## Cs2AuInBr6 (Fm-3m), on the lattice of Cs2AgInBr6
PBE results
remark: without LO-TO splitting
highest Γ-point phonon frequency: 137 cm^-1

## CsRbSnBr6 (F-43m)
PBE+D3(BJ) results
remark: without LO-TO splitting
highest Γ-point phonon frequency: 203 cm^-1